1. GaAlAsSb [P3m1], (11-20) surface, 8.4 Å film: HSEsol calculated Eg (direct) 2.016 eV
2. Ge5S7Se3 [P3m1], Cl substituting for S (site 6 of 7), 3.57% Cl: PBE+D3(BJ) lattice parameter a 3.471 angstrom, c lattice constant 29.29 angstrom, mean dopant-site bond length (CN = 3) 2.624 angstrom, atomic volume change ΔΩ/Ω0 0.688 %
3. HfZr2N3 [P-3m1], Ta substituting for Zr, 1 in 8: PBEsol substitution energy 1.8 eV
4. FeTi₂S₄ [C2/m], (001) surface, 10.0 Å film: LDA (remark: doubtful) electronic DOS in a window of about ±0.2 eV centered on the Fermi energy 0.524 states/eV per atom